At the r²SCAN level, a (110)-oriented Fe4UP12 surface [Im-3, #204] (half a layer of P termination above P, from the bulk band edges) shows an electron affinity of 5.0 eV.